{"formula": "Nb2MoW", "sg": "Imm2, No. 44", "xc": "vdW-DF3-opt2", "remark": "doubtful: it includes the strain energy of another functional's geometry", "NbW–NbMo mixing energy (Fd-3m endmembers as reference) [meV per atom]": -0.827}